Simulation summary

* rhombohedral LiScHf₂O₆ in No. 146: DFT-HSE06 theoretical largest spacing between adjacent energy levels near the Fermi level 6.411 eV, theoretical gap between the highest occupied and lowest unoccupied levels 6.411 eV
* cubic W₃Ni₂N in No. 213, carbon atom occupying a nitrogen lattice site (C_{N}), substitution level 1/4: r2SCAN+rVV10 ΔE_sub 0.98 eV
* trigonal K₃NaO₂ in No. 164: optB86b-vdW theoretical bandgap energy 0.35 eV
* anti-ReO3 copper nitride, cadmium atom occupying a copper lattice site (Cd_{Cu}), substitution level 1/24: optB86b-vdW (remark: doubtful: it includes the strain energy of another functional's geometry) ΔE_sub 0.33 eV
* tetragonal Ru₂Al₃(110) surface in No. 139, 4.3 Å slab: r2SCAN+rVV10 work function 4.69 eV
* alpha-PbO2-type magnesium fluoride: DFT-r2SCAN theoretical min. direct gap 8.316 eV; vs expt.: MgF2 (P42/mnm): band gap = 12.0 eV
* cubic Ba₂RuInO₆ in No. 225, cadmium atom occupying an indium lattice site (Cd_{In}), substitution level 1/4: TM (remark: not the ground state) total magnetization of the cell 11 Bohr magnetons, maximum spin magnetic moment on a single atom 1.919 Bohr magnetons
* rhombohedral SrHgO₂ in No. 166, silver atom occupying a mercury lattice site (Ag_{Hg}), substitution level 1/7: DFT-r2SCAN total magnetization of the cell 1 Bohr magnetons, maximum spin magnetic moment on a single atom 0.297 Bohr magnetons
* orthorhombic Mg₂SnO₄ (magnesium orthostannate) in No. 36: N12-SX theoretical bandgap energy 4.60 eV
* monoclinic Au₇Ag₅(010) surface in No. 12, 8.6 Å slab: DFT-r2SCAN average nearest-neighbor distance 2.820 Å, film thickness (nucleus to nucleus) 7.191 Å, minimum nearest-neighbour distance 2.796 Å
* monoclinic RuSeTe(001) surface in No. 14, 12.3 Å slab: DFT-HSE06 surface energy σ 0.83 J m⁻²
* monoclinic MgBe₂Se₃(010) surface in No. 9, 11.5 Å slab: DFT-r2SCAN E_vac − E_CBM 2.71 eV
* tetragonal Sr₂HfZrO₆ in No. 87: WC hole conductivity effective mass (directional harmonic mean) 2.342 m_e
* tetragonal Sr₂NiO₃Cl(100) surface in No. 129, 9.5 Å slab: r2SCAN+rVV10 DOS near EF (about ±0.2 eV) 0.163 states/eV per atom, spin polarization ratio near the Fermi energy 64.07 %, maximum spin magnetic moment on a single atom 1.001 Bohr magnetons
* HfZrSbAs in P-6m2: MN12-L DOS near EF (about ±0.4 eV) 0.305 states/eV per atom
* monoclinic WMoSTe₃ in No. 11: r2SCAN+rVV10 average layer-to-layer distance 7.030 Å
* RuZn4 in I4/m: DFT-r2SCAN DOS near EF (about ±0.2 eV) 0.341 states/eV per atom
* monoclinic Au₂Ag₃In₂(100) surface in No. 12, 9.6 Å slab: DFT (LDA) work function 4.48 eV
* rhombohedral YRh₄Ga₂Al(101̄0) surface in No. 166, 6.2 Å slab: DFT-r2SCAN average nearest-neighbor distance 2.514 Å, film thickness (nucleus to nucleus) 5.236 Å, minimum nearest-neighbour distance 2.347 Å
* monoclinic PbCd₃S₄ in No. 6, neutral missing lead atom (v_{Pb}), 32-site supercell, all Δμ = 0 relative to the elemental phases: DFT-r2SCAN energy of formation 2.17 eV
* Ca2Ru3O8 in C2/m, (110) surface, 5.0 Å film: DFT-HSE06 (remark: doubtful) E_vac − E_CBM 3.50 eV
* tetragonal CaMnAsH in No. 129, neutral missing calcium atom (v_{Ca}), 32 atoms per supercell: DFT-HSE06 DOS near EF (about ±0.4 eV) 0.161 states/eV per atom, spin polarization ratio near the Fermi energy 40.69 %, total magnetization of the cell 37.46 Bohr magnetons, maximum spin magnetic moment on a single atom 4.398 Bohr magnetons
* monoclinic V₂MnBr₆ in No. 12, two-dimensional crystal, layer count 1: SOGGA (remark: not the ground state) maximum spin magnetic moment on a single atom 4.428 Bohr magnetons
* Sr2Ga2Ge in C2/m: DFT-r2SCAN DOS near EF (about ±0.2 eV) 0.310 states/eV per atom